At the one-shot HSE06 on r2SCAN+rVV10 orbitals and geometries level, a slab model of the orthorhombic Pca21 ZrO2 (111) surface (free-standing, 5 cation layers) (polar axis along c, under -3% biaxial strain, 1 OH⁻ adsorbed on the positive surface and 1 H⁺ on the negative surface per 43 Å² cell) (remark: not checked against measurements) shows an E_surf (mean of both faces, relative to the equally strained crystal and free H2O at 0 K) of 0.72 J/m², an energy relative to the bulk monoclinic (P21/c) phase without strain and free H2O at 0 K of 330.2 meV per cation and a bulk energy difference ΔE (equally strained parent crystal minus unstrained monoclinic P21/c) of 136.6 meV per cation.
At the PBEsol on r2SCAN+rVV10 geometries level, a vacuum-separated HfO2 (011) slab containing 12 cation layers and constructed from the monoclinic structure (space group P21/c) (zero adsorbate coverage) (remark: not checked against measurements) shows an E_surf (mean of both faces) of 1.63 J/m², an excess energy over the monoclinic bulk crystal (space group P21/c) of 316.8 meV per cation and a magnitude of the vacuum potential step across the slab of 0.00 eV.
At the PBEsol in Quantum ESPRESSO on r2SCAN+rVV10 geometries level, a free-standing (100) film of 5 cation layers cut from antipolar orthorhombic (Pbca) Hf0.5Zr0.5O2 (indexed on a 10.0 × 5.2 × 5.1 Å cell, Hf and Zr in alternate planes, bare) (remark: not checked against measurements) shows an E_surf (mean of both faces) of 1.93 J/m².